trigonal Nb3V2CN4 in P3m1, No. 156 by DFT (r2SCAN) => electronic density of states near the Fermi level (within about 0.4 eV) 0.381 states/eV per atom
tetragonal AgCu6 in I4/mmm, No. 139, Zn substituting for Ag (Zn_Ag), 1 in 5 by hybrid DFT (HSE06) => electronic density of states near the Fermi level (within about 0.4 eV) 0.234 states/eV per atom
Y2Nb2C3 in P-1, neutral Y-on-Nb antisite, 35-atom cell by hybrid DFT (HSE06) => electronic density of states near the Fermi level (within about 0.4 eV) 0.315 states/eV per atom
tetragonal Zr4CoGa in P4/mcc, No. 124 by hybrid DFT (HSE06) => electronic density of states near the Fermi level (within about 0.4 eV) 0.971 states/eV per atom